Simulation summary

Q: What does HSE12 give for the monoclinic MoPAs (110) surface (C2/m, no. 12) (8.9-Å-thick slab)?
A: The calculated band gap is 0.00 eV.

Q: What does DFT (r2SCAN) give for Zn_In in rhombohedral SrIn2P2 (R-3m, no. 166) (1 in every 14 substituted)?
A: The calculated widest gap near the Fermi level is 0.553 eV and the calculated gap between filled and empty levels is 0.000 eV.

Task: estimate the DFT-PBEsol result for the TlSe-type InGaSe2 (100) surface (4.1-Å-thick slab).
Answer: electron affinity 5.22 eV

Task: estimate the DFT-PBEsol result for orthorhombic Ag5Cu4 (Fmmm, no. 69).
Answer: density of states within about 0.2 eV of the Fermi level 0.285 states/eV per atom, shear modulus (Hill average) 36.38 GPa, Young's modulus (Hill average) 100.0 GPa, Poisson's ratio (Hill average) 0.375, longitudinal speed of sound in a polycrystal 4.216 km/s and transverse speed of sound in a polycrystal 1.885 km/s

Task: estimate the vdW-DF2 result for tetragonal Ca8Y (I4/mmm, no. 139).
Answer: density of states within about 0.2 eV of the Fermi level 1.651 states/eV per atom

Q: What does DFT (r2SCAN) give for a neutral C interstitial in TaNi (P4/mmm) (32-atom cell)?
A: The largest shift of a host atom is 0.419 Å.

Task: estimate the OFR2 result for the (110) surface of AgTeSe4 (P2/c) (7.9 Å film).
Answer: calculated band gap 0.00 eV

Task: estimate the DFT (r2SCAN) result for Ti substituting for Y in YScCu2Te4 (P2/m) (1 in 4).
Answer: lattice constant a 6.847 Å, lattice constant b 4.237 Å, lattice constant c 7.378 Å, mean distance from the doped site to its 6 nearest neighbours 2.906 Å and change in volume per atom -2.189 %